Formula, Space group, Case, Method, Remark, Result
chalcopyrite CdSiAs2, I-42d, "Ni substituting for Si, 1 in 10", GGA-PBEsol, -, ΔE_sub 1.41 eV
Y3NiIn5, P-62m, "(10-10) slab, 19.1 Å film", HSEsol, -, DOS within ~0.2 eV of E_F 0.371 states/eV per atom
MgLaNO, Pca21, "bismuth dopant on a magnesium site, 1 in 8", HSE, -, calculated largest energy gap near the Fermi level 1.985 eV; calculated ε(lowest unoccupied) − ε(highest occupied) 0.000 eV
Sr2MgP2, Cmc21, -, LDA, -, hole effective mass m_h* harmonically averaged over directions 0.511 m₀
HfGeO4, C2/c, "Ag substituting for Hf, 1 in 4", mBEEF, -, total spin moment m_s of the cell 1 Bohr magnetons; largest single-site spin moment (m_max) 0.326 Bohr magnetons
CaPd4Bi2, P42/mnm, -, GGA-PBEsol, -, wavenumber of the lowest-lying optical phonon at the Brillouin zone centre (negative if imaginary) 26.00 cm-1
In4Al3P3As4, Cm, "Hg substituting for Al (site 2 of 3), 1 in 9", GGA-PBEsol, -, ΔE_sub 1.66 eV
Ti6Fe3CoZn2, I4mm, -, r²SCAN, doubtful, net magnetic moment μ 0.09 μB/atom
CrWN2, Cm, "copper dopant on a chromium site, 1 in 8", HSE, doubtful: it includes the strain energy of another functional's geometry, ΔE_sub 0.42 eV
Hf4SSe6Te, P3m1, "neutral selenium-site vacancy (site 1 of 6), 36-atom cell, from the pure elements", optB88-vdW, doubtful: it includes the strain energy of another functional's geometry, E_f 3.69 eV
Ti3Nb3GeSi2, -, "(10-10)-oriented film, about 12 Å thick (on the ordered crystal's own axes), with Pb for the outermost Si", HSE, -, work function φ 4.29 eV
ZnPS3, P-1, -, GLLB-SC, doubtful, hole effective mass m_h* harmonically averaged over directions 0.726 m₀
W5Mo7, P2/m, "vanadium dopant on a molybdenum site (site 4 of 4), 1 in 14", optB88-vdW, -, DOS within ~0.4 eV of E_F 0.565 states/eV per atom
Sc4Ru3Si, -, "(110)-oriented film, about 9 Å thick (on the ordered crystal's own axes)", GGA-PBEsol, -, DOS within ~0.2 eV of E_F 0.811 states/eV per atom
Hf4GaC2Te, Amm2, -, r²SCAN, -, a-axis length 13.51 Å; cell length b 3.387 Å; c lattice constant 5.876 Å; ρ_calc 11.56 g/cm³; average nearest-neighbour interatomic distance 2.453 Å; average distance from Ga to its 6 nearest neighbors 2.939 Å
Ca5CoO6, C2/m, "neutral hydrogen interstitial, 36-atom cell", GW (G₀W₀@r2SCAN), doubtful, calculated largest energy gap near the Fermi level 2.122 eV